zero-bias MIM junction of FE Hf<sub>0.5</sub>Zr<sub>0.5</sub>O<sub>2</sub>(111) (Pca2_1) with Ru(0001) on both sides, 6 cation planes thick, ordered alloy, hcp Ru strained to fit the film, abrupt single-domain model, polarization counted from cubic fluorite, with Zn in place of all the outermost cations and 1 O removed for each outermost cation at its top interface, polarized away from the top interface by PBEsol on r2SCAN+rVV10 geometries (remark: not checked against measurements) → shift of the top interface's electron barrier from the stoichiometric interface's 1.04 eV